compound; case; theory; remark; result
gas-phase reaction Co(iPr-amd)3 → Co(iPr-amd)2 + iPr-amd; iPr-amd: N,N'-diisopropylacetamidinato; ωB97M(2)//PBE0-D3(BJ); "not checked against measurements; the functionals disagree widely; far from the other functionals"; bond dissociation enthalpy at 298 K 240.5 kJ/mol
gas-phase reaction CdI → Cd + I; -; CCSD(T)//PBE0-D3(BJ); -; bond dissociation enthalpy at 298 K 83.8 kJ/mol
gas-phase reaction AsH2Me → AsH2 + Me; -; PBE0-D3(BJ); -; "bond dissociation enthalpy at 298 K 260.4 kJ/mol; reaction entropy at 298 K and 1 bar 148 J/(mol K)"
gas-phase reaction SEt2 → SEt + Et; -; PBE0-D3(BJ); not checked against measurements; "bond dissociation enthalpy at 298 K 293.0 kJ/mol; reaction entropy at 298 K and 1 bar 195 J/(mol K)"
gas-phase reaction Rh(thd)(C2H4)2 → Rh(thd)(C2H4) + C2H4; thd: 2,2,6,6-tetramethyl-3,5-heptanedionato; ωB97M(2)//PBE0-D3(BJ); not checked against measurements; bond dissociation enthalpy at 298 K 189.0 kJ/mol
gas-phase reaction ZrF4(OH2) → ZrF4 + H2O; -; CCSD(T)//PBE0-D3(BJ); not checked against measurements; bond dissociation enthalpy at 298 K 69.8 kJ/mol
gas-phase reaction Ni(allyl)(hfac) → Ni(allyl) + hfac; hfac: hexafluoroacetylacetonato; ωB97M-V//PBE0-D3(BJ); "not checked against measurements; unsure, as CCSD(T) disagrees"; "bond dissociation enthalpy at 298 K 469.8 kJ/mol; Gibbs energy of reaction at 298 K and 1 bar 404 kJ/mol; Gibbs energy of reaction at 500 K and 1 bar 357 kJ/mol; Gibbs energy of reaction at 700 K and 1 bar 311 kJ/mol"
the gas-phase reaction Ca(dmae)2 → Ca(dmae) + dmae; dmae: 2-dimethylaminoethoxo; ωB97M-V//PBE0-D3(BJ); not checked against measurements; "bond dissociation enthalpy at 298 K 463.8 kJ/mol; Gibbs energy of reaction at 298 K and 1 bar 404 kJ/mol; Gibbs energy of reaction at 500 K and 1 bar 360 kJ/mol; Gibbs energy of reaction at 700 K and 1 bar 316 kJ/mol"
gas-phase reaction InH2Br → InH2 + Br; -; ωB97M-V//PBE0-D3(BJ); not checked against measurements; "bond dissociation enthalpy at 298 K 353.2 kJ/mol; Gibbs energy of reaction at 298 K and 1 bar 317 kJ/mol; Gibbs energy of reaction at 500 K and 1 bar 292 kJ/mol; Gibbs energy of reaction at 700 K and 1 bar 268 kJ/mol"
gas-phase reaction TaCl4(hfac) → TaCl4 + hfac; hfac: hexafluoroacetylacetonato; PBE0-D3(BJ); not checked against measurements; "bond dissociation enthalpy at 298 K 392.3 kJ/mol; reaction entropy at 298 K and 1 bar 229 J/(mol K)"
gas-phase reaction AsMe2(NHMe) → AsMe2 + NHMe; -; r²SCAN-D4//PBE0-D3(BJ); not checked against measurements; bond dissociation enthalpy at 298 K 239.0 kJ/mol
gas-phase reaction GaMe2(NH2) → GaMe2 + NH2; -; r²SCAN-D4//PBE0-D3(BJ); not checked against measurements; bond dissociation enthalpy at 298 K 371.2 kJ/mol
the gas-phase reaction Ti(NEt2)4 → Ti(NEt2)3 + NEt2; -; PBE0-D3(BJ); not checked against measurements; "bond dissociation enthalpy at 298 K 308.4 kJ/mol; reaction entropy at 298 K and 1 bar 217 J/(mol K)"
gas-phase reaction Hf(NMe2)4(SMe2) → Hf(NMe2)4 + Me2S; -; ωB97M-V//PBE0-D3(BJ); not checked against measurements; "bond dissociation enthalpy at 298 K 41.4 kJ/mol; Gibbs energy of reaction at 298 K and 1 bar -14 kJ/mol; Gibbs energy of reaction at 500 K and 1 bar -51 kJ/mol; Gibbs energy of reaction at 700 K and 1 bar -88 kJ/mol"
gas-phase reaction SiCl(NMe2)3 → SiCl(NMe2)2 + NMe2; -; r²SCAN-D4//PBE0-D3(BJ); not checked against measurements; bond dissociation enthalpy at 298 K 370.6 kJ/mol
gas-phase reaction TaCl4I → TaCl3I + Cl; -; r²SCAN-D4//PBE0-D3(BJ); -; bond dissociation enthalpy at 298 K 358.8 kJ/mol
gas-phase reaction Hf(iPr)(NMe2)3 → Hf(NMe2)3 + iPr; -; PBE0-D3(BJ); not checked against measurements; "bond dissociation enthalpy at 298 K 276.0 kJ/mol; reaction entropy at 298 K and 1 bar 191 J/(mol K)"
the gas-phase reaction RhI3 → RhI2 + I; -; ωB97M(2)//PBE0-D3(BJ); "not checked against measurements; a ground state's spin is unsure"; bond dissociation enthalpy at 298 K 195.8 kJ/mol
gas-phase reaction AlH2Cl → AlHCl + H; -; ωB97M(2)//PBE0-D3(BJ); not checked against measurements; bond dissociation enthalpy at 298 K 352.7 kJ/mol
gas-phase reaction Ti(NHEt)(NMe2)3 → Ti(NMe2)3 + NHEt; -; CCSD(T)//PBE0-D3(BJ); not checked against measurements; bond dissociation enthalpy at 298 K 369.1 kJ/mol
gas-phase reaction InF2(OH) → InF(OH) + F; -; CCSD(T)//PBE0-D3(BJ); not checked against measurements; bond dissociation enthalpy at 298 K 435.0 kJ/mol
gas-phase reaction Cu(C5Me5)2 → Cu(C5Me5) + C5Me5; -; r²SCAN-D4//PBE0-D3(BJ); "not checked against measurements; the functionals disagree widely"; bond dissociation enthalpy at 298 K 255.9 kJ/mol
gas-phase reaction SiF4(NHMe2) → SiF4 + HNMe2; -; PBE0-D3(BJ); not checked against measurements; "bond dissociation enthalpy at 298 K 53.1 kJ/mol; reaction entropy at 298 K and 1 bar 161 J/(mol K)"
gas-phase reaction GeF(OH)3 → GeF(OH)2 + OH; -; ωB97M-V//PBE0-D3(BJ); not checked against measurements; "bond dissociation enthalpy at 298 K 429.1 kJ/mol; Gibbs energy of reaction at 298 K and 1 bar 385 kJ/mol; Gibbs energy of reaction at 500 K and 1 bar 354 kJ/mol; Gibbs energy of reaction at 700 K and 1 bar 324 kJ/mol"